Calculated properties

[DD-r2SCAN] diamond-cubic Ge [Fd3̄m], hydrogen interstitial, most stable geometry for each charge state: (1+/1−) defect level above the top of the valence band = 0.38 eV, pressure coefficient of the (+1/-1) charge transition level with respect to the valence band edge = -25 meV/GPa, rate of change with pressure of EC − ET for the (+1/-1) level = 73 meV/GPa